Simulation summary

Crystal	Symmetry	Case	Functional	Theoretical smallest direct gap [eV]
cristobalite-type PNO	No. 24	+1.6% uniaxial deformation along [100]	DFT (r2SCAN)	6.305